Task: estimate the SevenNet-l3i5 (machine-learned potential) result for BP (space group Fm-3m).
Answer: ΔE relative to the ZB phase 1192 meV per atom

Q: What does PBEsol give for moissanite-6H (silicon carbide) (initialized in form 2 of P63mc)?
A: The ΔE relative to the ZB phase is -1.11 meV per atom.